DFT results

According to r²SCAN, CuZn in Pm-3m ([100] tensile deformation with full transverse and shear relaxation) has an interatomic distance for the most elongated Cu–Cu neighbor pair under 5% tensile strain of 3.065 angstrom and an interatomic distance for the most elongated Cu–Cu neighbor pair under 7.5% tensile strain of 3.138 angstrom.